baddeleyite-type HfO$_2$, S$_{O}$ center, charge +1, spin 1/2, on the O site with 3 Hf at a mean 2.08 Å, about C1 symmetry, nucleus: O with 4 Hf at 2.16 to 2.28 Å, 2.82 Å from the atom with the most spin by PBEsol on HSE06 geometries (remark: this charge is never the stable one) -> isotropic ¹⁷O hyperfine constant A$_{iso}$ -14.6 MHz, oxygen-17 anisotropic hyperfine constant b, defined by A∥ = a + 2b -8.57 MHz, nuclear quadrupole coupling constant of ¹⁷O -0.64 MHz, N↑ − N↓ in the atom's Voronoi cell 0.058 electrons
theta-Al$_2$O$_3$, V$_{O}$ center, charge +1, spin 1/2, on the O site with 3 Al at a mean 1.83 Å, about Cs symmetry, nucleus: O with 4 Al at 1.77 to 1.99 Å, 1.77 Å from the atom with the most spin by PBEsol on HSE06 geometries (remark: this charge is never the stable one) -> isotropic ¹⁷O hyperfine constant A$_{iso}$ -14.6 MHz, oxygen-17 anisotropic hyperfine constant b, defined by A∥ = a + 2b -2.96 MHz, nuclear quadrupole coupling constant of ¹⁷O -1.11 MHz, N↑ − N↓ in the atom's Voronoi cell 0.018 electrons
alpha-quartz SiO$_2$ (P3$_2$21, trigonal), vanadium substituting for Si, charge 0, spin 1/2, about C2 symmetry, nucleus: O with 2 Si at 1.61 Å, 3.59 Å from the atom with the most spin, mean of 2 alike by DD-PBE0 on HSE06 geometries -> isotropic ¹⁷O hyperfine constant A$_{iso}$ -0.76 MHz, oxygen-17 anisotropic hyperfine constant b, defined by A∥ = a + 2b -0.28 MHz, nuclear quadrupole coupling constant of ¹⁷O -5.47 MHz, N↑ − N↓ in the atom's Voronoi cell 0.001 electrons
wurtzite ZnO (P63mc), P on O's site, charge 0, spin 1/2, about C1 symmetry, nucleus: O with 4 Zn at 1.96 to 1.98 Å, 3.3 Å from the atom with the most spin by r2SCAN on HSE06 geometries (remark: in a test radical the isotropic part was over 25% off the all-electron value) -> isotropic ¹⁷O hyperfine constant A$_{iso}$ -11.3 MHz, oxygen-17 anisotropic hyperfine constant b, defined by A∥ = a + 2b -5.30 MHz
HfZrO4 (Pc), interstitial H next to interstitial O, polar orthorhombic phase, Hf and Zr in alternate (001) planes, charge 0, spin 1/2, about C1 symmetry, nucleus: O with 1 O at 2.05 Å, 2 Zr at 2.10 to 2.16 Å and 1 Hf at 2.20 Å, 2.05 Å from the atom with the most spin by r2SCAN on HSE06 geometries (remark: this charge is never the stable one; in a test radical the isotropic part was over 25% off the all-electron value) -> isotropic ¹⁷O hyperfine constant A$_{iso}$ -81.2 MHz, oxygen-17 anisotropic hyperfine constant b, defined by A∥ = a + 2b -66.4 MHz
antiferrodistortive SrTiO$_3$, V$_{O}$–V$_{Ti}$ pair, charge -1, spin 1/2, on the O site with 4 Sr and 2 Ti at a mean 2.49 Å, about C1 symmetry, nucleus: O with 2 Ti at 1.89 to 2.05 Å and 2 Sr at 2.73 Å, 5.04 Å from the atom with the most spin by DFT-HSE06 (remark: this charge is never the stable one; some of the distortion may be the host's own) -> isotropic ¹⁷O hyperfine constant A$_{iso}$ -3.30 MHz, oxygen-17 anisotropic hyperfine constant b, defined by A∥ = a + 2b -2.99 MHz, nuclear quadrupole coupling constant of ¹⁷O -1.17 MHz, quadrupole asymmetry parameter 0.55, N↑ − N↓ in the atom's Voronoi cell 0.017 electrons, PAW-sphere s spin population of the atom 0.001 electrons
hexagonal GeO$_2$, V$_{O}$–H$_{i}$ pair, charge 0, spin 1/2, about C1 symmetry, nucleus: O with 2 Ge at 1.73 to 1.79 Å, 1.79 Å from the atom with the most spin by DD-PBE0 on HSE06 geometries (remark: this charge is never the stable one) -> isotropic ¹⁷O hyperfine constant A$_{iso}$ -114 MHz, oxygen-17 anisotropic hyperfine constant b, defined by A∥ = a + 2b -12.8 MHz, nuclear quadrupole coupling constant of ¹⁷O -7.31 MHz, N↑ − N↓ in the atom's Voronoi cell 0.085 electrons
MgO, P$_{O}$ center, charge +2, spin 1/2, about C2 symmetry, nucleus: O with 6 Mg at 2.09 to 2.18 Å, 2.84 Å from the atom with the most spin, mean of 2 alike by r2SCAN on HSE06 geometries (remark: this charge is never the stable one; in a test radical the isotropic part was over 25% off the all-electron value) -> isotropic ¹⁷O hyperfine constant A$_{iso}$ -12.4 MHz, oxygen-17 anisotropic hyperfine constant b, defined by A∥ = a + 2b -6.72 MHz
InGaZnO$_4$ (P2/m, monoclinic), Ga$_{Zn}$–O$_{i}$ pair, Ga and Zn ordered in rows, charge 0, spin 1/2, about C1 symmetry, nucleus: O with 2 Ga at 1.81 to 1.91 Å and 1 Zn at 2.13 Å, 2.09 Å from the atom with the most spin by DD-PBE0 on HSE06 geometries (remark: this charge is never the stable one) -> isotropic ¹⁷O hyperfine constant A$_{iso}$ -87.7 MHz, oxygen-17 anisotropic hyperfine constant b, defined by A∥ = a + 2b -64.7 MHz, nuclear quadrupole coupling constant of ¹⁷O -4.93 MHz, N↑ − N↓ in the atom's Voronoi cell 0.388 electrons
monoclinic ZrO2 (P21/c), C on O's site, charge +3, spin 1/2, on the O site with 3 Zr at a mean 2.09 Å, about C1 symmetry, nucleus: O with 1 C at 1.39 Å and 3 Zr at 2.21 to 2.65 Å, 1.39 Å from the atom with the most spin by PBEsol on HSE06 geometries -> isotropic ¹⁷O hyperfine constant A$_{iso}$ -5.08 MHz, oxygen-17 anisotropic hyperfine constant b, defined by A∥ = a + 2b -14.6 MHz, nuclear quadrupole coupling constant of ¹⁷O -7.15 MHz, N↑ − N↓ in the atom's Voronoi cell 0.099 electrons
monoclinic Ga$_2$O$_3$, Ga$_{i}$ center, charge +2, spin 1/2, about Cs symmetry, nucleus: O with 3 Ga at 1.84 to 1.94 Å, 4.53 Å from the atom with the most spin, mean of 2 alike by DFT-HSE06 (remark: this charge is never the stable one) -> isotropic ¹⁷O hyperfine constant A$_{iso}$ -4.02 MHz, oxygen-17 anisotropic hyperfine constant b, defined by A∥ = a + 2b -0.29 MHz, nuclear quadrupole coupling constant of ¹⁷O 5.32 MHz, quadrupole asymmetry parameter 0.39, N↑ − N↓ in the atom's Voronoi cell 0.002 electrons, integrated p spin density inside the atomic PAW sphere 0.001 electrons
sinoite (Si$_2$N$_2$O), Zn$_{Si}$ center, charge +1, spin 3/2, about C1 symmetry, nucleus: O with 2 Si at 1.61 to 1.64 Å, 2.64 Å from the atom with the most spin by PBEsol on HSE06 geometries (remark: not fully relaxed) -> isotropic ¹⁷O hyperfine constant A$_{iso}$ -2.45 MHz, oxygen-17 anisotropic hyperfine constant b, defined by A∥ = a + 2b -1.68 MHz, nuclear quadrupole coupling constant of ¹⁷O -4.63 MHz, N↑ − N↓ in the atom's Voronoi cell 0.030 electrons
bixbyite In2O3 (Ia-3), Ti on In's site next to a vacancy of In, charge -1, spin 1/2, on the In site with 6 O at a mean 2.18 Å and the In site with 6 O at a mean 2.19 Å, about C1 symmetry, nucleus: O with 4 In at 2.17 to 2.25 Å, 2.72 Å from the atom with the most spin by DFT-HSE06 (remark: this charge is never the stable one) -> isotropic ¹⁷O hyperfine constant A$_{iso}$ -4.87 MHz, oxygen-17 anisotropic hyperfine constant b, defined by A∥ = a + 2b -8.77 MHz, nuclear quadrupole coupling constant of ¹⁷O 1.94 MHz, quadrupole asymmetry parameter 0.76, N↑ − N↓ in the atom's Voronoi cell 0.046 electrons, PAW-sphere s spin population of the atom 0.001 electrons
rutile SnO$_2$, N$_{O}$ center, charge +3, spin 1, about C1 symmetry, nucleus: O with 3 Sn at 2.05 to 2.09 Å, 2.55 Å from the atom with the most spin by DD-PBE0 on HSE06 geometries (remark: this charge is never the stable one) -> isotropic ¹⁷O hyperfine constant A$_{iso}$ -8.03 MHz, oxygen-17 anisotropic hyperfine constant b, defined by A∥ = a + 2b -4.59 MHz, nuclear quadrupole coupling constant of ¹⁷O 6.52 MHz, N↑ − N↓ in the atom's Voronoi cell 0.050 electrons